| Formula | Space group | Case | Method | Remark | Result |
|---|---|---|---|---|---|
| Y2ScAs2 | P4/mbm | neutral v_Y, 30-atom supercell | r2SCAN+SOC | - | density of states within about 0.4 eV of the Fermi energy 0.581 states/eV per atom |
| ScPdNiGa | F-43m | Ti substituting for Sc, 1 in 8 | HSE06 | - | density of states within about 0.4 eV of the Fermi energy 0.436 states/eV per atom |
| ScPdZn4 | F-43m | - | r²SCAN | - | density of states within about 0.4 eV of the Fermi energy 0.620 states/eV per atom |
| Y2PdAu3Ga4 | P-4m2 | neutral v_Au (4-fold site), 30-atom supercell | PBEsol | - | density of states within about 0.4 eV of the Fermi energy 0.463 states/eV per atom |
| Y4Ag3Zn | P4/mmm | Au substituting for Zn, 1 in 4 | r²SCAN | - | density of states within about 0.4 eV of the Fermi energy 0.691 states/eV per atom |
| MnRhSi | Pnma | - | LDA | - | density of states within about 0.4 eV of the Fermi energy 0.596 states/eV per atom; spin polarization ratio near the Fermi energy -27.32 %; maximum site-projected spin moment 3.242 μB |
| Hf2O | P42/mnm | - | r²SCAN | - | density of states within about 0.4 eV of the Fermi energy 0.425 states/eV per atom |
| Sr5Zn6 | C2/m | Mg_Zn (site 3 of 3), site fraction 1/18 | N12 | - | density of states within about 0.4 eV of the Fermi energy 0.827 states/eV per atom |
| ZrCu4Al | F-43m | Si_Al, site fraction 1/4 | HSE12s | - | density of states within about 0.4 eV of the Fermi energy 0.502 states/eV per atom |
| LaPtSi2 | Cmcm | - | LDA | - | density of states within about 0.4 eV of the Fermi energy 0.380 states/eV per atom |
| Sc6BiSb3Te2 | C2 | - | PBEsol | - | density of states within about 0.4 eV of the Fermi energy 0.443 states/eV per atom; formation energy referenced to the C2/c phases of Sc3Sb2Te and Sc3Bi2Te -0.064 meV per atom |
| Mg15Si | P-6m2 | - | HSE06 | - | density of states within about 0.4 eV of the Fermi energy 0.342 states/eV per atom |
| Y2V2O7 | Fd-3m | Mg substituting for V, 1 in 8 | r²SCAN | - | density of states within about 0.4 eV of the Fermi energy 0.189 states/eV per atom; spin polarization ratio near the Fermi energy 99.79 %; net μ_spin per cell 5 μB; maximum site-projected spin moment 0.835 μB |
| trivanadium tetrasulfide | P63/m | Sn_V, site fraction 1/12 | r²SCAN | - | density of states within about 0.4 eV of the Fermi energy 0.485 states/eV per atom |
| luzonite Cu3AsS4 | - | Br_S, site fraction 1/16 | HSE06 | - | density of states within about 0.4 eV of the Fermi energy 0.124 states/eV per atom |
| SrMgIn2Al | I-4m2 | neutral Sr_In, 25-atom supercell | r²SCAN | - | density of states within about 0.4 eV of the Fermi energy 0.318 states/eV per atom |
| NbWMo2Te8 | P-6m2 | - | LDA | - | density of states within about 0.4 eV of the Fermi energy 0.315 states/eV per atom |
| LaNiGa3 | I4mm | Y_La, site fraction 1/5 | r2SCAN+SOC | - | density of states within about 0.4 eV of the Fermi energy 0.452 states/eV per atom |
| Ti3ZnN | Cmcm | C substituting for N, 1 in 6 | r2SCAN+rVV10 | - | density of states within about 0.4 eV of the Fermi energy 0.649 states/eV per atom |
| Ca2Ni4PAs3 | C222 | Sn_As (4-fold site), site fraction 1/9 | HSE06 | - | density of states within about 0.4 eV of the Fermi energy 0.408 states/eV per atom |
| HfFe4Ge2 | P42/mnm | neutral Hf_Fe, 28-atom supercell | r²SCAN | - | density of states within about 0.4 eV of the Fermi energy 0.573 states/eV per atom; spin polarization ratio near the Fermi energy -24.28 %; net μ_spin per cell 35.17 μB; maximum site-projected spin moment 2.775 μB |
| MnRuNiAl | F-43m | - | PBEsol | - | density of states within about 0.4 eV of the Fermi energy 0.711 states/eV per atom; spin polarization ratio near the Fermi energy 55.35 %; maximum site-projected spin moment 3.108 μB |
| Ti3C2Si MAX phase | - | - | r²SCAN | - | density of states within about 0.4 eV of the Fermi energy 0.298 states/eV per atom |
| niobium monoxide | Pm-3m | Li_Nb, 8.33% Li substitution | LDA | - | density of states within about 0.4 eV of the Fermi energy 0.367 states/eV per atom |
| Cu3Au-type TiPt3 | - | Ce_Ti, site fraction 1/8 | PBEsol | - | density of states within about 0.4 eV of the Fermi energy 1.035 states/eV per atom |
| Au5Ag | P-6m2 | Ga_Au (site 3 of 3), 5% Ga substitution | r2SCAN+D4 | doubtful: the k-mesh, or the interpolation on it, may be too coarse | density of states within about 0.4 eV of the Fermi energy 0.315 states/eV per atom |
| YSc2Al | P4/mmm | neutral v_Al, 32-atom supercell | r2SCAN+SOC | - | density of states within about 0.4 eV of the Fermi energy 1.327 states/eV per atom |
| HfZrTi3N5 | I4mm | - | optB88-vdW | - | density of states within about 0.4 eV of the Fermi energy 0.430 states/eV per atom |
| Ni5GaBi | P4/mmm | neutral Ni_Ga, 28-atom supercell | r2SCAN+rVV10 | - | density of states within about 0.4 eV of the Fermi energy 0.778 states/eV per atom; spin polarization ratio near the Fermi energy -32.65 %; net μ_spin per cell 4.252 μB; maximum site-projected spin moment 0.851 μB |
| PuCo2 | Fd-3m | Pd_Co, site fraction 1/16 | r²SCAN | - | density of states within about 0.4 eV of the Fermi energy 1.467 states/eV per atom; spin polarization ratio near the Fermi energy 23.50 %; net μ_spin per cell 50.3 μB; maximum site-projected spin moment 4.472 μB |
| Hf4Ni3P8 | P-4m2 | - | BEEF-vdW | - | density of states within about 0.4 eV of the Fermi energy 0.432 states/eV per atom |
| Ru5PdGa6 | C2/m | Cd substituting for Ga (next to 6 Ga, 1 Pd and 7 Ru), 1 in 12 | PBEsol | - | density of states within about 0.4 eV of the Fermi energy 0.711 states/eV per atom |